W<sub>4</sub>Mo<sub>5</sub>Cr (space group P4/mmm) | r2SCAN | mean atoms-in-molecules (AIM) charge on W: -0.08 e | mean atoms-in-molecules (AIM) charge on Mo: 0.02 e | mean atoms-in-molecules (AIM) charge on Cr: 0.23 e